| formula | symmetry | method | lowest optical phonon at the zone centre (negative if imaginary) [cm⁻¹] |
|---|---|---|---|
| TaSiGe2 | P-4m2 | PBEsol | -31.44 |
| Ni2Zn2BiAs | P4mm | PBEsol | 75.49 |